First-principles data

Crystal & Case & Method & Remark & Lowest single-hop barrier (charge -1, F moves to another place) [eV] \\
\hline
F interstitial in amorphous Ga-Zn-O (Ga:Zn = 1:1) & mean over sites & DFT (r2SCAN) & a learned potential made the glass; not checked against measurements; a lower hop is often missed; one hop doesn't show how mobile it is & 1.02 \\